Calculated properties

At the LAK level, Rh3ScSi7 (space group R-3c, #167) (r2SCAN-relaxed structure) shows a mean Fermi velocity of 4.07 ×10⁵ m/s.
At the r2SCAN meta-GGA level, Au3Hf (space group Pmmn, #59) (r2SCAN-relaxed structure, a < c < b) shows a mean Fermi velocity of 6.52 ×10⁵ m/s.
According to r2SCAN meta-GGA, LuOs2Si2 (space group I4/mmm) (r2SCAN structure) has a mean Fermi velocity of 5.45 ×10⁵ m/s.
According to GGA-PBEsol, In9La11Ni4 (space group Cmmm, #65) (r2SCAN-relaxed structure, c < a < b) has a mean Fermi velocity of 2.77 ×10⁵ m/s.
At the GGA-PBEsol level, ordered Mg0.75Cd0.25 (space group P63/mmc, #194) (r2SCAN-relaxed structure) shows a mean Fermi velocity of 10.2 ×10⁵ m/s.
According to GGA-PBEsol, Au7Rb3 (space group Cmmm, #65) (r2SCAN-relaxed structure, a < c < b) has a mean Fermi velocity of 7.89 ×10⁵ m/s.
At the HSE06 hybrid DFT level, AgPb3Zr5 (space group P63/mcm, #193) (r2SCAN-relaxed structure) shows a mean Fermi velocity of 3.30 ×10⁵ m/s.
At the GGA-PBEsol level, HfRhGe (space group P-62m) (r2SCAN structure) shows a mean Fermi velocity of 2.90 ×10⁵ m/s.
According to LAK, SrAl2Si2 (space group P-3m1) (r2SCAN structure) (remark: its Fermi surface is small, so slight doping could change this greatly) has a mean Fermi velocity of 2.72 ×10⁵ m/s.
At the r2SCAN meta-GGA level, H2PdZr2 (space group I4/mmm, #139) (r2SCAN-relaxed structure) shows a mean Fermi velocity of 4.53 ×10⁵ m/s.
At the r2SCAN meta-GGA level, BLaNi4 (space group P6/mmm, #191) (r2SCAN-relaxed structure) shows a mean Fermi velocity of 3.88 ×10⁵ m/s.
At the r2SCAN meta-GGA level, MgAg2Zn (space group Fm-3m) (r2SCAN structure) shows a mean Fermi velocity of 14.4 ×10⁵ m/s.
According to r²SCAN with spin–orbit coupling, BNbRu (space group Pmma, #51) (r2SCAN-relaxed structure, b < c < a) has a mean Fermi velocity of 3.29 ×10⁵ m/s.
At the GGA-PBEsol level, C15 Bi2Rb (r2SCAN-relaxed structure) (remark: without dispersion, so weakly bound layers or chains may lie too far apart) shows a mean Fermi velocity of 11.1 ×10⁵ m/s.
According to LAK, AlC3Y3 (space group Pmma, #51) (relaxed using the r2SCAN functional, b the shortest axis and c the longest) (remark: without dispersion, so weakly bound layers or chains may lie too far apart) has a mean Fermi velocity of 5.37 ×10⁵ m/s.
According to GGA-PBEsol, AsGa2Rh5 (space group Pbam, #55) (r2SCAN-relaxed structure, c < a < b) has a mean Fermi velocity of 2.41 ×10⁵ m/s.
According to GGA-PBEsol, LaNiIn (space group P-62m) (r2SCAN structure) has a mean Fermi velocity of 3.19 ×10⁵ m/s.
At the r2SCAN meta-GGA level, stage-1 rubidium graphite (r2SCAN-relaxed structure, a < b < c) shows a mean Fermi velocity of 7.10 ×10⁵ m/s.
At the GGA-PBEsol level, BPt2 (space group P63/mmc, #194) (r2SCAN-relaxed structure) (remark: the lattice has imaginary phonons at 295 K in one or more functionals) shows a mean Fermi velocity of 5.81 ×10⁵ m/s.
At the HSE06 hybrid DFT level, LuCuSb2 (space group P4/nmm) (r2SCAN structure) shows a mean Fermi velocity of 11.3 ×10⁵ m/s.
According to LAK, Mg2PdSr (space group Cmcm, #63) (r2SCAN-relaxed structure, a < c < b) has a mean Fermi velocity of 6.53 ×10⁵ m/s.
According to HSE06 hybrid DFT, filled beta-Mn-type Mo3NNi2 (r2SCAN-relaxed structure) has a mean Fermi velocity of 2.54 ×10⁵ m/s.
According to r2SCAN meta-GGA, Al4Mo (space group Cm, #8) (r2SCAN-relaxed structure, c < a < b) has a mean Fermi velocity of 3.05 ×10⁵ m/s.
According to HSE06 hybrid DFT, Ga9Lu3Pd2 (space group Immm, #71) (r2SCAN-relaxed structure, a < b < c) has a mean Fermi velocity of 7.34 ×10⁵ m/s.
According to LAK, Ge4Ni4Sc3 (space group Immm, #71) (r2SCAN-relaxed structure, a < b < c) has a mean Fermi velocity of 3.46 ×10⁵ m/s.
At the r²SCAN with spin–orbit coupling level, Ge3LiSr2 (space group Fddd, #70) (r2SCAN-relaxed structure, a < b < c) (remark: its Fermi surface is small, so slight doping could change this greatly) shows a mean Fermi velocity of 2.22 ×10⁵ m/s.
At the r2SCAN meta-GGA level, In11Sr3 (space group Immm, #71) (r2SCAN-relaxed structure, a < b < c) shows a mean Fermi velocity of 7.98 ×10⁵ m/s.
At the LAK level, B11 AgZr (r2SCAN-relaxed structure) shows a mean Fermi velocity of 5.46 ×10⁵ m/s.
At the r2SCAN meta-GGA level, GeIrY (space group Pnma, #62) (relaxed using the r2SCAN functional, b the shortest axis and c the longest) shows a mean Fermi velocity of 4.31 ×10⁵ m/s.
At the GGA-PBEsol level, IrSiTa (space group Pnma, #62) (relaxed using the r2SCAN functional, b the shortest axis and c the longest) shows a mean Fermi velocity of 3.43 ×10⁵ m/s.
According to r²SCAN with spin–orbit coupling, LaNiOP (space group P4/nmm, #129) (r2SCAN-relaxed structure) has a mean Fermi velocity of 5.51 ×10⁵ m/s.
According to LAK, RhSn2 (space group I4/mcm) (r2SCAN structure) has a mean Fermi velocity of 8.28 ×10⁵ m/s.